{"formula": "monoclinic HfO2(010) between W(110) electrodes with 5.6 more O per nm²", "case": "W atom (bonded to 1 C at 2.03 Å, 1 O at 2.55 Å and 9 W at 2.65 to 3.19 Å; bonded to the added C; in the electrode's outer plane) at C on O's site (1.5 Å outside the electrode's outer plane) in a stack", "xc": "r²SCAN ΔSCF", "remark": "atoms' shifts narrowly missed their lab check; one small model of the interface", "W 4f7/2 core-electron binding energy (CEBE) from the Fermi level, with one-line calibration to experiment [eV]": 30.98, "W 4f core-level shift relative to the mean binding energy inside the defect-free electrode [eV]": -0.11}
{"formula": "amorphous InGaZnO4 surface with OH at an areal density of 6.9 nm⁻²", "case": "W atom (in C8H18N2W; bonded to 2 N, and to 2 O of the surface) of the adsorbed product of the step O-H* + O-W(NtBu)2(NMe2)* → (O)2W(NtBu)2* + HNMe2 (earlier: W(NtBu)2(NMe2)2 binds at O-H and loses NMe2 as HNMe2), coverage 0.86 per nm²", "xc": "HSE06 ΔSCF on r²SCAN+rVV10 geometries", "remark": "its lab check passed, but had no case like this; one small patch, and a learned potential made the glass; the surface is metastable, as it has a lower form; its calibration, in a metal, may not carry over; the product may have lower forms; less sure for a transition metal in a compound", "BE(W 4f7/2) relative to E_vac of the surface prior to adsorption (single-line experimental calibration) [eV]": 38.88}
{"formula": "W(110), with half a layer of O in threefold hollows (2×1)", "case": "surface W atom (bonded to 2 O and 10 W, and to N of the adsorbate; 1.0 Å below the adsorbate-free surface's top heavy atom) beside the adsorbed product of the step Hf(NMe2)4 → Hf(NMe2)3* + NMe2*, coverage 0.88 per nm²", "xc": "PBEsol ΔSCF on r²SCAN+rVV10 geometries", "remark": "its lab check passed, but had no case like this; the product may have lower forms", "EB(W 4f7/2) (EF = 0, calibrated to one experimental line) [eV]": 31.87, "W 4f7/2 chemical shift referenced to the substrate's own W 4f7/2 line [eV]": 0.48}